Simulation summary

With DFT-r2SCAN, we obtain for YbZn2As2 (P-3m1) an As quadrupolar coupling constant CQ (absolute value) of 15.1 MHz and a highest As NQR frequency of 7.57 MHz.
Calculations on Cs3AmF7 (Cm) with DFT-r2SCAN yield a 2p orbital population per F atom (occupied states) of 5.6 and a VBM-referenced center of mass of the occupied F 2p partial DOS of -2.47 eV.
Calculations on Pd12Ga3Al (P4/mmm) with DFT-r2SCAN yield an unscreened intraband plasma energy of 4.67 eV, a lowest principal unscreened plasma frequency of 4.33 eV, a −ε1/ε2 at 633 nm of 0.06, a total solar absorptance of an opaque surface of 38 %, a fraction of daylight transmitted by a 10-nm-thick film of 14 % and a hyperbolic bandwidth of 0.00 eV.
With DFT-r2SCAN, we obtain for BaAg3Au2 (P6/mmm) an average Bader volume of Ba of 26.3 Å3, an average Bader volume of Ag of 20.7 Å3 and an average Bader volume of Au of 23.2 Å3.
With r2SCAN + SOC, we obtain for scandium phosphate (ScPO4) (Cmcm) a SOC-induced valence-band spin splitting of 0.00 meV, a coefficient α of the SOC-induced valence-band spin splitting of 0.00 eV Å, a spin splitting of the conduction band of 0.00 meV and a conduction band spin splitting parameter αc of 0.00 eV Å.
Calculations on RbBrCl2 (R-3m) with r2SCAN+rVV10 yield a Br–Cl nearest-neighbor distance of 2.40 Å and a Rb–Cl nearest-neighbor distance of 3.35 Å.
Calculations on Cs2CdNiF6 (Fm-3m) with r2SCAN+U yield a magnetization M of 0.00 μB per atom.
Calculations on Sc4GeAs2S (P2/m) with DFT-r2SCAN yield a PDOS(EF) of scandium 3d orbitals per eV per atom of Sc of 0.18, a PDOS(EF) of germanium 4s orbitals per eV per atom of Ge of 0.001, a PDOS(EF) of germanium 4p orbitals per eV per atom of Ge of 0.23, a PDOS(EF) of arsenic 4s orbitals per eV per atom of As of 0.001, a PDOS(EF) of arsenic 4p orbitals per eV per atom of As of 0.077 and a PDOS(EF) of sulfur 3p orbitals per eV per atom of S of 0.025.
Calculations on Sc6PdSn2 (P-62m) with DFT-r2SCAN yield a shear modulus μ of 35.1 GPa, an E-modulus of 91.5 GPa, a negative ratio of transverse to axial strain of 0.30, a volumetric mass density of 4.99 g/cc, a bulk modulus B of 75.8 GPa and an AU of 1.9.
Calculations on Zr2PdGe2 (C2/m) with DFT-r2SCAN yield a PDOS(EF) of zirconium 4d orbitals per eV per atom of Zr of 0.88, a PDOS(EF) of palladium 4d orbitals per eV per atom of Pd of 0.22, a PDOS(EF) of germanium 4s orbitals per eV per atom of Ge of 0.008 and a PDOS(EF) of germanium 4p orbitals per eV per atom of Ge of 0.15.
Calculations on Ba5Ag4In (P4/mmm) with DFT-r2SCAN yield a mean net atomic charge of Ba from Bader analysis of 1.13 e, a mean net atomic charge of Ag from Bader analysis of -1.11 e and a mean net atomic charge of In from Bader analysis of -1.19 e.
With r2SCAN+rVV10, we obtain for AgSnTeSe (R-3m) a real relative permittivity (n² − k²) at 633 nm of 11 and an imaginary part of the dielectric constant at a wavelength of 633 nm of 9.0.
Calculations on C13H6Br2ClN2O3Re (P-1) with r2SCAN+rVV10 yield a mean net atomic charge of Cl from Bader analysis of -0.67 e.
Calculations on Hf2CoZn (P4/mmm) with DFT-r2SCAN yield a wavelength of the reflectance dip of 400 nm and a R at the reflectance dip of 45 %.
Calculations on FeNi5Pt2 (Pbam) with DFT-r2SCAN yield a Fe–Ni nearest-neighbor distance of 2.55 Å, a nearest-neighbour spacing d(Ni–Ni) of 2.55 Å and a Ni–Pt nearest-neighbor distance of 2.56 Å.
Calculations on Am2BrF4 (R-3m) with DFT-r2SCAN yield an Am–F nearest-neighbor distance of 2.40 Å and a Br–F nearest-neighbor distance of 3.28 Å.